Computed values

Mg$_{3}$CdTe$_{4}$ (magnesium cadmium telluride) (#215), Al interstitial (Al$_{i}$), alloy with ordered site occupancies | r2SCAN+rVV10 | distance from the Al atom to its nearest neighbour, Mg (charge +1): 2.98 Å | distance from the Al atom to its nearest neighbour, Cd (charge 0): 2.63 Å | distance from the Al atom to its nearest neighbour, Cd (charge -1): 2.52 Å
C (#227), As-vacancy complex (As$_{C}$–Vac$_{C}$), N↑ − N↓ equivalent to 1 μB at q = 0 and 0 μB at q = -1 | DD-r2SCAN (remark: such values missed their lab check) | relaxation energy (charge 0, from the geometry of charge -1): 0.09 eV | Huang Rhys factor (charge 0, from the geometry of charge -1): 0.83 | effective phonon energy (charge 0, along the 0/-1 configuration coordinate): 105 meV | relaxation energy (charge -1, from the geometry of charge 0): 0.09 eV | Huang Rhys factor (charge -1, from the geometry of charge 0): 0.83 | effective phonon energy (charge -1, along the 0/-1 configuration coordinate): 109 meV
pristine TiN(100), one impact of a neutral 50 eV Ar atom, incident at 55° from the normal, on a line that passes 1.89 Å from N at the top and 1.72 Å from Ti 0.2 Å below the top, slab at 0 K, at the moment of the greatest force on the projectile | r2SCAN meta-GGA (remark: not checked against measurements; one trajectory, not a mean) | potential energy (relative to the slab at rest and the projectile far away): 15.45 eV
initially bare Rh(100), after adsorbing 3.5 H per nm², removal of one surface atom as Rh(g), 1.15 nm² cell | rev-vdW-DF2//r2SCAN+rVV10 (remark: not checked against measurements; an upper bound) | removal energy (at the easiest site found, with any ligands taken from the surface): 6.83 eV
CuAu-I ordered InGaAs$_{2}$, Ag incorporated on the Ga sublattice (Ag$_{Ga}$), In and Ga in alternate (001) planes (the real alloy is mostly random), charge 0, atom: Ga with 4 As at 2.42 to 2.49 Å, 4.3 Å from the defect | HSE06 ΔSCF on r2SCAN geometries (remark: such values missed their lab check, which had only other elements; the ground state's spin is unsure; one k-point can split like atoms by about 0.3 eV; less sure, as charge may have moved towards the hole) | core-level Ga 2p binding-energy shift (relative to the perfect crystal): -0.19 eV
monoclinic HfO$_{2}$, S–Sn complex (S$_{O}$–Sn$_{Hf}$), most stable geometry for each charge state | HSE06 hybrid DFT (remark: not checked against measurements) | change in formation energy at a hydrostatic volume change of -1.5% (charge 0): 146 meV | change in formation energy at a hydrostatic volume change of +1.5% (charge 0): -171 meV | change in formation energy at -2% biaxial strain in the (001) plane (charge 0): 436 meV | change in formation energy at +2% biaxial strain in the (001) plane (charge 0): -424 meV | change in formation energy at -1% strain under uniaxial stress along [100] (charge 0): 32 meV | change in formation energy at +1% strain under uniaxial stress along [100] (charge 0): -38 meV
a bilayer of ZrSSe (Se-Zr-S from the bottom) on PtSe2 in AbC AcB stacking, sites lettered from the bottom, anions in capitals, strained to a common lattice | DFT-LDA (remark: not checked against measurements; rough, as the gap is nearly or fully closed) | valence band maximum relative to the vacuum above: -5.498 eV | conduction band minimum relative to the vacuum above: -5.393 eV
amorphous oxide of In and Ga in the atomic ratio 2:1, O atom (bonded to 1 In and 2 Ga; 2.71 Å from the defect) at an O vacancy holding one H (charge +1; as H on metal; the missing O was bonded to 1 In and 2 Ga; nearest metals In at 1.6 Å, Ga at 1.9 Å, Ga at 3.2 Å, In at 3.2 Å and Ga at 3.3 Å) | HSE06 on r2SCAN geometries (remark: such values missed their lab check; a learned potential made the glass; includes a lasting rearrangement of the glass) | quadrupole coupling C_Q of ¹⁷O: 5.47 MHz